DFT results

Within hybrid DFT (HSE06), the (001) surface of beta-OsP4 (P-1) (18.7 Å film) is found to have a calculated band gap of 1.2 eV. In experiments on bulk OsP4 (h, triclinic, P-1), the band gap is 0.6 eV (powder, 450 to 500 K, thermal gap, twice the resistivity activation energy, resistivity vs temperature).
The (101) surface plane of Hf-Cu-Ga compound Hf₄CuGa (P4/mcc, #124) (t_film = 4.0 Å) was studied in DFT (PBEsol), where its surface energy equals 2.0 J/m2.
A neutral Mg vacancy in SrCaMgPSb (Cmc21) (30-atom cell) was studied in DFT (r2SCAN), where its mean outward shift of the defect site's first shell of neighbours equals 0.122 Å and its largest shift of a host atom equals 0.317 Å.
The (10-10) surface of Sr5Mg (R32) (6.0 Å film) was studied in DFT (PBEsol), where its work function equals 2.6 eV.
A substitutional indium impurity at the iron site in cubic perovskite SrFeO₃ (1 out of 7) was studied in HSEsol, where its density of states within about 0.4 eV of the Fermi level equals 0.062 states/eV per atom, its spin polarisation near the Fermi level equals 88.64 %, its net spin moment of the cell equals 23 μB and its largest spin moment on one atom equals 3.343 μB.
Within PET-OMat-S (machine-learned potential), the Pd-Co-Ni compound Pd₂Co₈Ni (C2/m, #12) is found to have a formation energy of 0.0 eV/atom.
A substitutional antimony impurity at the scandium site in AlB2-type ScB₂ (1 out of 8) was studied in DFT (r2SCAN), where its density of states within about 0.4 eV of the Fermi level equals 0.287 states/eV per atom.
The (112̄0) surface plane of TaMoSi₂C₄ (P3m1, #156) (t_film = 6.3 Å) was studied in hybrid DFT (HSE06), where its ionization potential equals 4.6 eV.
Within PET-MAD-S 1.6 (machine-learned potential), the Ru-Pt-Zn-Al compound RuPtZnAl (F4̄3m, #216) (remark: without LO-TO splitting) is found to have a highest zone-center phonon of 299 cm-1.
The (001) surface plane of zirconium titanium silicide (ZrTiSi) (I4/mmm, #139) (t_film = 22.0 Å) was studied in DFT (r2SCAN), where its calculated band gap equals 0.0 eV.
Within TM, a freestanding sheet of WMoSeTe₃ is found to have a calculated widest gap near the Fermi level of 1.100 eV and a calculated gap between filled and empty levels of 1.100 eV.
The (001) surface plane of strontium silver aluminum selenide (SrAg₂AlSe₄) (I222, #23) (t_film = 3.9 Å) was studied in DFT (r2SCAN), where its mean distance to the nearest neighbour equals 2.535 Å, its distance between the film's outermost nuclei equals 2.656 Å and its shortest distance between two atoms equals 2.431 Å.
Within SevenNet-0 (machine-learned potential), yttrium silver sulfide (YAgS₂) (P4̄2₁m, #113) is found to have a volume of 22 Å³/atom.
strontium titanium aluminum oxide (Sr₃TiAl₂O₉) (P3̄m1, #164) was studied in MACE-MPA-0 (machine-learned potential), where its elastic constant C44 equals 78.52 GPa, its Poisson's ratio (Hill average) equals 0.290, its longitudinal speed of sound in a polycrystal equals 7.336 km/s, its transverse speed of sound in a polycrystal equals 3.991 km/s and its elastic Debye temperature equals 584.6 K.
Within hybrid DFT (HSE06), the (101̄0) surface plane of lithium yttrium arsenide (Li₃YAs₂) (P3̄m1, #164) (t_film = 10.9 Å) is found to have an electron affinity of 3.5 eV.
The (110) surface plane of Mo-Pt-Cu compound MoPt₂Cu (P4/mmm, #123) (t_film = 7.8 Å) was studied in SOGGA (remark: doubtful: it includes the strain energy of another functional's geometry), where its surface energy equals 2.8 J/m2.